Within DFT (r2SCAN), wurtzite AlN with Mg and Zr substituting for 12.5% and 12.5% of all cations, respectively, and occupying entire [0001] cation columns (stress-free, Al36Mg6Zr6N48 cell, lowest unconstrained path found for polarization reversal in 48 formula units) (remark: not checked against measurements) is found to have a switching barrier of 70.1 meV per formula unit.
an As vacancy with added H near the interface of Al2O3 on In-terminated InAs(001) (2.0 Å into the InAs from interface 1, the upper cation-terminated (001) face of InAs against Al2O3) was studied in HISS (remark: one site in one model; a metastable level in HSE06; includes a wider rearrangement of the stack; its depth differs with its charge; the same calculation in HSE06 missed its lab check), where its transition level above valence band of InAs (+1/0) equals 0.40 eV.
Within RPBE//rev-vdW-DF2, SiH3N(CH3)2 adsorbed on Ru/Si-terminated CsCl-type RuSi(110) precovered with 3.1 PF3 per nm² (0.97 nm² cell) (remark: the same calculation in rev-vdW-DF2 missed its lab check on clean surfaces) is found to have an adsorption energy (negative if bound) of -0.17 eV.
Within ωB97X-D3(BJ), gaseous NbO(OH)(OiPr)2⁻ (doublet, anion of: hydroxodiisopropoxooxoniobium) is found to have a zero-point energy of 5.745 eV.
the reaction AlH(CH3)2* → AlH(CH3)* + CH3* on Al/Ni-terminated NiAl(110) precovered with 22.4 Ni per nm² (0.94 nm² cell) was studied in rev-vdW-DF2 (remark: this method puts whole depositions too far uphill; the surface itself rearranges; the program warned about an electronic state; the layer rearranges into a higher form than its reference, and a lower one may exist; an adsorbed state may be short-lived; it may split as it lands; the layer rearranges into a lower form than its reference), where its reaction energy (each species adsorbed separately) equals -0.17 eV.
Within optB88-vdW//rev-vdW-DF2, SiCl4 on Si-terminated NiSi2(111) with 8.7 Cl atoms per nm² preadsorbed (1.15 nm² cell) (remark: the same calculation in rev-vdW-DF2 missed its lab check on clean surfaces; the surface itself rearranges) is found to have an adsorption energy (negative if bound) of -0.48 eV and a change in adsorption energy from the clean surface (positive if weaker) of 0.03 eV.
Within RPBE + harmonic transition-state theory on rescaled r2SCAN geometries and vibrations, I migration by the interstitial mechanism in Ni3Si (Pm-3m) (at rest I takes a site of Si and pushes that atom out, under 1 bar each of HI and H2, as if the solution stayed dilute and no compound formed) (remark: not checked against measurements; the lowest interstitial has a host atom off its site, which may take a high barrier to reach; the whole cell distorts with the interstitial, so it may depend much on the cell's size; the small cell strains the interstitial, raising its energy; the small cell strains the saddle, raising its energy; one saddle of the network is mostly a move of host atoms, with an assumed prefactor; a lower path may have been missed; reaching this path from the most stable site may cost more) is found to have a log10 of the permeability in atoms/(m s) (100 °C) of -105.6, a log10 of the permeability in atoms/(m s) (400 °C) of -51.0 and a log10 of the permeability in atoms/(m s) (800 °C) of -25.6.
the sublimation Al2(C5H10N)2(Me)4(s) → Al2(C5H10N)2(Me)4(g) (C5H10N has SMILES [NH-]C1CCCC1) (molecular crystal, space group P41212, 4 formula units per primitive cell) was studied in PBE0-D4//rev-vdW-DF2 (remark: the same calculation in rev-vdW-DF2 missed its lab check on differences between like compounds), where its static sublimation energy (no vibrations) equals 107.9 kJ/mol, its sublimation enthalpy at 298 K equals 104.8 kJ/mol and its D4 dispersion part of the static sublimation energy equals 119.1 kJ/mol.
Within r2SCAN+rVV10, monolayer GaSe-type AlSe on a polar α-In2Se3-type Ga2Se3 monolayer (1×1 on 1×1 cells, the polar layer strained to fit, the polar layer's dipole towards GaSe-type AlSe, which lies on its fourfold side) (remark: not checked against measurements) is found to have a theoretical band gap of 1.11 eV.
Within RPBE//rev-vdW-DF2, the reaction Rh(cod)* + O* → Rh(cyclo[CCH2CH2CHCHCH2CH2CH])* + OH* on Rh(100) (cod: 1,5-cyclooctadiene) (remark: this method puts whole depositions too far uphill) is found to have a reaction energy (each species adsorbed separately) of 0.24 eV.
gaseous Bi(NMe2)2 (name: bis(dimethylamido)bismuth) was studied in binary-encounter-Bethe (BEB) theory on G0W0 levels//ωB97X-D3(BJ) (remark: not checked against measurements), where its total electron-impact ionization cross section at 50 eV equals 22.4 Å², its total electron-impact ionization cross section at 70 eV equals 23.2 Å², its total electron-impact ionization cross section at 100 eV equals 22.1 Å², its total electron-impact ionization cross section at 200 eV equals 17.1 Å², its total electron-impact ionization cross section at 500 eV equals 9.81 Å² and its total electron-impact ionization cross section at 1000 eV equals 5.89 Å².
Within LAK on r2SCAN geometries, F-43m BP with [Ge_P] = 1.3×10²¹ cm⁻³ (3.12% of P sites) (periodic array of neutral dopants, at the undoped r2SCAN lattice, no spin-orbit coupling) (remark: the same calculation in HSE06 missed its lab check) is found to have a theoretical change in the band gap (undoped host with as many holes in jellium) of 0.021 eV, an optical effective mass (undoped host with as many holes in jellium) of 0.420 m_e and a unscreened plasma energy (undoped host with as many holes in jellium) of 2.10 eV.
A C atom (in C7H10NZr; bonded to 2 H, N and Zr) of the adsorbed product of the step O-Zr(C5H5)(NMe2)2* → O-Zr(C5H5)(NMeCH2)* + HNMe2 (earlier: ZrCp(NMe2)3 binds at O-H and loses NMe2 as HNMe2) on hydroxylated (-111) face of monoclinic-phase ZrO2 bearing 4.5 bridging OH groups per square nanometer (coverage 0.75 per nm²) was studied in r2SCAN on r2SCAN+rVV10 geometries (remark: the product may have lower forms), where its Bader charge of C (ground state) equals -0.03 e, its Bader charge of C (with the core hole, counting its charge) equals -0.85 e and its adsorbate's gain of Bader electrons with the core hole (which overstates the charge transfer) equals 0.22.
Sb_N in Al1 N1 (net spin 0 μB at charge 0 and 1 μB at charge -1) was studied in DFT (r2SCAN) (remark: one charge would lose its carrier to a band; such values missed their lab check), where its relaxation energy (charge 0, from the geometry of charge -1) equals 1.30 eV, its Huang Rhys factor (charge 0, from the geometry of charge -1) equals 29, its effective phonon energy (charge 0, along the 0/-1 configuration coordinate) equals 41 meV, its effective phonon energy (charge -1, along the 0/-1 configuration coordinate) equals 42 meV and its emission width at 0 K (hole capture at charge -1) equals 0.61 eV.
Within LAK on r2SCAN geometries, an O atom (bonded to 1 Ga and 2 Zn at 1.85 to 1.92 Å) in amorphous Ga-Zn oxide (Ga:Zn = 1:1) (defect-free, quenched sample 6) (remark: such values missed their lab check; a learned potential made the glass) is found to have a quadrupole coupling C_Q of ¹⁷O of 4.83 MHz.
Within r2SCAN+rVV10, Sc,H-codoped polar orthorhombic HfO2 (Pca2₁) with Sc on 3.12% of cation sites and H on 1.56% of anion sites (stress-free, one quasi-random Hf31ScO63H cell) is found to have a mean bond length of H of 2.174 Å.
an N vacancy near the interface of Al2SiO5 on GaN(0001) (0.8 Å into the GaN from interface 2, the N face, (000-1), of GaN against Al2SiO5, at a site bonded to 3 Ga + 1 Si) was studied in HISS (remark: one site in one model; a metastable level in HSE06; includes a wider rearrangement of the stack; the same calculation in HSE06 missed its lab check), where its transition level above valence band of GaN (+3/+2) equals 1.17 eV, its transition level above valence band of GaN (+2/+1) equals 1.08 eV and its transition level above valence band of GaN (+1/0) equals 3.88 eV.
the reaction in which HF, acting with HCl, splits the Si–O bond of Si(CH3)2(OH)–OSi(OH)3 (a cluster model of a low-dielectric-constant organosilicate) in water (3 further explicit waters, etchant at 1 mol/L, its parts already together, an alternative to the lowest path found, associative path) was studied in LC-ωPBE-D3(BJ)/SMD//B3LYP-D4 (remark: this method missed its lab check), where its Gibbs energy barrier at 25 °C (largest rise from the reactants or any minimum reached first) equals 73.5 kJ/mol.
Sn_In in Al3 In1 P4 (P-43m) (an ordered alloy) was studied in DD-RSH-CAM (remark: this charge state isn't settled), where its distance from the Sn atom to its nearest neighbour, P (charge 0) equals 2.50 Å and its displacement of the Sn atom from the lattice site (charge 0) equals 0.04 Å.
Within transition-state theory with Eckart tunneling on PBE0-D3(BJ)//ωB97X-D3(BJ) (ωB97X-V for some structures), the protolytic elimination of HF from RuF5 + H2O2 to form Ru(OOH)F4 in the gas phase (remark: the same calculation in ωB97M-V missed its lab check on rates; overstated, as the saddle lies below the reactants) is found to have a log10 of the rate constant in cm³ molecule⁻¹ s⁻¹ (100 °C, high-pressure limit) of -12.0, a log10 of the rate constant in cm³ molecule⁻¹ s⁻¹ (200 °C, high-pressure limit) of -12.3, a log10 of the rate constant in cm³ molecule⁻¹ s⁻¹ (300 °C, high-pressure limit) of -12.4 and a log10 of the rate constant in cm³ molecule⁻¹ s⁻¹ (400 °C, high-pressure limit) of -12.5.
Within RPBE on r2SCAN geometries, Pt migration by the vacancy mechanism in Ru2Al3 (I4/mmm) (starting from Pt on Al's site and a vacancy of Al, whose lowest pair has Pt moved to Ru's site, rich limits set by the pure elements or spontaneous vacancies, ignoring other compounds) (remark: the same calculation in r2SCAN missed its lab check; an upper bound; diffusion in real samples may be far faster) is found to have an activation energy of diffusion with equilibrium vacancies (Ru-rich) of 2.43 eV and an activation energy of diffusion with equilibrium vacancies (Al-rich) of 3.55 eV.
The band of the in-plane vibration of H bonded to three Mo (the lower in wavenumber of 2 such; one mode per cell) at the reacting site after the step SiHMe3 → SiMe3* + H* on uncovered (110) face of molybdenum (1.1 nm² cell) was studied in rev-vdW-DF2 (remark: not checked against measurements; the product may have lower forms), where its infrared intensity (per cell, field normal to the surface) equals 0.0 km/mol.
the gas-phase ion-pair formation e⁻ + Co(MeCp)(C4H6) → Co(C4H6)⁺ + MeCp⁻ + e⁻ (ligand: butadiene) was studied in r2SCAN-D4//ωB97X-D3(BJ) (remark: not checked against measurements), where its thermochemical threshold energy at 0 K equals 9.26 eV.
Mo_i diffusion in Rh1 Si1 (Pnma) (axes b < a < c) was studied in DFT (r2SCAN), where its Bader charge of Mo (at the transition state) equals 0.42 e, its magnetic moment of Mo (at the transition state) equals 0 μB, its relaxation volume (at the transition state) equals 21.7 Å³, its shortest Mo-Si distance (at the transition state) equals 2.34 Å and its shortest Mo-Rh distance (at the transition state) equals 2.47 Å.